PbSnSSe [P21/m, no. 11], (010) surface, 4.2 Å film; DFT (PBEsol); surface energy: 0.23 J/m²